DFT results

2H Cu3Al martensite, (110) top surface, in-plane current perpendicular to [001], single crystal, fully diffuse surfaces, setting with a < b by r²SCAN + a Boltzmann size-effect model (remark: not checked against measurements; its bulk resistivity comes from a calculation that missed its lab check) => ρ_film (5 nm, 295 K) 12.8 uOhm cm, ρ_film (10 nm, 295 K) 8.81 uOhm cm, ρ_film (20 nm, 295 K) 6.62 uOhm cm